First-principles data

crystal & space group & case & theory & remark & result \\
\hline
a-Ga$_{2}$O$_{3}$ & - & O atom (of a hydroxyl; neighbours Ga at 1.84 Å (which has 4 O), Ga at 2.10 Å (5 O); H at 1.003 Å; 1.0 Å from the defect) at interstitial H (charge -1; as a hydroxyl; nearest metals Ga at 2.5 Å, Ga at 2.5 Å, Ga at 2.8 Å, Ga at 3.0 Å and Ga at 3.0 Å) & r2SCAN ΔSCF & a learned potential made the glass; metals trap two of the electrons, and in HSE06 such forms are almost never as stable as charge +1; includes a lasting rearrangement of the glass; without the cell's charged background, about 0.2 eV higher per unit of positive charge & core-level O 1s binding-energy shift (relative to its element's mean in the defect-free film) 0.53 eV \\
CH$_{3}$N on Mo(321) & - & - & optB88-vdW//rev-vdW-DF2 & the same calculation in rev-vdW-DF2 missed its lab check & formation energy (against CH4(g), NH3(g) and H2(g)) -0.58 eV \\
reduced-density amorphous InGaZnO$_{4}$ (ρ = 5.24 g cm⁻³) & - & In atom (bonded to 5 O at 2.05 to 2.23 Å), non-defective cell, melt-quench realization 2 & r²SCAN & such values missed their lab check, which had only other elements; a learned potential made the glass & quadrupole coupling C_Q of ¹¹⁵In 241 MHz; field-gradient asymmetry η 0.88 \\
gas-phase protolysis Ir(EtCp)(chd) + HCl → Ir(chd)Cl + EtCpH & - & EtCpH: 1-ethylcyclopentadiene, chd: 1,3-cyclohexadiene & ωB97X-D3(BJ) & - & activation entropy at 298 K and 1 bar (from separated reactants, singlet path) -144.8 J/(mol K); zero-point contribution to the activation enthalpy (from separated reactants, singlet path) 6.6 kJ/mol \\
gas-phase dissociative ionization e⁻ + ZrCl4(py) → ZrCl4⁺ + pyridine + 2 e⁻ & - & py: pyridine & B2GP-PLYP-D3(BJ)//ωB97X-D3(BJ) & not checked against measurements & thermochemical threshold energy at 0 K 12.37 eV \\
chlorine replacing one silicon atom 4.5 Å beneath the tetragonal MoSi$_{2}$(110) surface terminated by molybdenum and silicon & - & - & rev-vdW-DF2 & this method missed its lab check on pure metals & substitution energy (Cl taken from gaseous HCl minus ½ H2, Si returned to solid Si) 3.70 eV \\
alpha-Al$_{2}$O$_{3}$ & R$\bar{3}$c & N-for-O substitution neighboring a N-for-O substitution, charge -1, spin 1/2, about C1 symmetry, nucleus: Al with 2 N at 1.84 to 1.99 Å and 4 O at 1.87 to 2.09 Å, 1.99 Å from the atom with the most spin & r2SCAN on HSE06 geometries & the isotropic part lacks core polarization & isotropic ²⁷Al hyperfine coupling a -25.9 MHz; axial ²⁷Al hyperfine coupling b (A∥ = a + 2b) 2.11 MHz \\
the gas-phase dissociation Mn(OH)(CO)3 → Mn(OH)(CO)2 + CO & - & - & PBE0-D3(BJ)//ωB97X-D3(BJ) & not checked against measurements; a ground state's spin is unsure & bond dissociation energy at 0 K 1.13 eV \\
amorphous In-Ga-Zn-O (In:Ga:Zn = 1:1:2) & - & Zn atom (bonded to 4 O; 3.33 Å from the defect) at an O vacancy (charge +2; the missing O was bonded to 1 In, 1 Ga and 2 Zn; nearest metals Zn at 1.7 Å, In at 2.3 Å, Ga at 2.5 Å, Zn at 3.1 Å and Zn at 3.3 Å) & r²SCAN & such values missed their lab check; a learned potential made the glass; includes a lasting rearrangement of the glass & quadrupole coupling C_Q of ⁶⁷Zn -33.3 MHz; field-gradient asymmetry η 0.46 \\
Nb & Im$\bar{3}$m & pure shear stress on the (123) plane in the [11$\bar{1}$] direction & r²SCAN & - & strain normal to the plane (at 1.4% shear strain) 0.5 % \\
gaseous tetraethoxysilane (Si(OEt)4) & - & O atom (bonded to C and Si; one of 4 alike), one molecule in free space & RPBE ΔSCF on r2SCAN+rVV10 geometries & - & core-level O 1s binding energy (from the vacuum level, calibrated to one measured line) 537.43 eV; core-level O 1s binding-energy shift (relative to O bonded to 2 H in gaseous H2O) -2.47 eV \\
pseudomorphic Mg film on the bare ZrN(100) surface & - & 3 monolayers & r2SCAN+rVV10 & - & work function 3.66 eV; shortest distance from the first layer to substrate N 2.20 Å; magnitude of the top layer's Hirshfeld spin moment per atom 0.00 μB \\
dissociation of adsorbed Ta(CH$_{3}$O) into adsorbed Ta and adsorbed CH$_{3}$O on the Al-terminated Al$_{3}$Ta(110) surface & - & - & harmonic transition-state theory on r2SCAN+rVV10//rev-vdW-DF2 & the same calculation in rev-vdW-DF2 missed its lab check on barriers & log10 of the forward rate constant in s⁻¹ (200 °C) -1.4; log10 of the forward rate constant in s⁻¹ (300 °C) 0.9; log10 of the forward rate constant in s⁻¹ (400 °C) 2.5; log10 of the backward rate constant in s⁻¹ (300 °C, per site at unit coverages) 8.6 \\
SiO2 on the polar faces of 4H-SiC (model 4) & - & C atom (bonded to 3 Si at 1.79 to 1.80 Å; 2.0 Å from the defect's centre; 5.9 Å into the 4H-SiC from the interface at the C face (000-1) of 4H-SiC) at a Si vacancy (charge -2; spin moment 2 μB; 3.9 Å into the 4H-SiC from the interface at the C face (000-1) of 4H-SiC) in a stack & r2SCAN ΔSCF on HSE06 geometries & atoms' shifts narrowly missed their lab check; one small model of the interface; the mean of any spin-split line & core-level C 1s binding-energy shift (relative to the mean line inside the 4H-SiC without the defect) -2.49 eV \\
O₂Ge-back-bonded Ge dangling bond near the GeO$_{2}$/Ge(001) interface of model 2 & - & 1.1 Å into the amorphous GeO2 from interface 1, total charge 0, reaction: Ge• + H2 → Ge-H + H & HISS & one path at one site in one model; the products have a lower arrangement; not checked against measurements & energy of the final state relative to the neutral dangling bond alone and H2 in the gas 1.23 eV \\
gas-phase proton-transfer reaction InCl$_{3}$ + N$_{2}$H$_{4}$ → In(NH$_{2}$NH)Cl$_{2}$ + HCl & - & - & r2SCAN-D4//ωB97X-D3(BJ) & - & reaction enthalpy at 298 K 91.6 kJ/mol \\